Calculated properties

Task: estimate the ωB97X-D3(BJ) result for the gas-phase insertion MoCp2Cl2 + SiF2 → Mo(SiClF2)Cp2Cl.
Answer: partial charge on the product's molybdenum atom (Hirshfeld scheme) 0.39 e and partial charge on the product's silicon atom (Hirshfeld scheme) 0.29 e